1. Hg2Cu3S5 (space group R3m): LDA atomic volume 19.1 Å³/atom
2. K2CaCdBi2 (space group P-4m2): HSE06 ω_max(Γ) of the simulation cell 193.8 cm^-1